Simulation summary

Task: estimate the r2SCAN result for Ba₄BiSbO₈ (No. 65).
Answer: me* along a 0.33 m_e, me*[001] 0.61 m_e and effective mass of electrons along the crystallographic b axis 1.1 m_e